DFT results

amorphous InGaZnO4 (cooled at 3 K/ps), O atom (bonded to 1 Ga and 2 Zn at 1.83 to 1.93 Å), defect-free, quenched sample 1 | r2SCAN meta-GGA (remark: such values missed their lab check; a learned potential made the glass) | ¹⁷O NMR quadrupolar coupling parameter C_Q: 3.32 MHz | quadrupolar asymmetry parameter ηQ: 0.28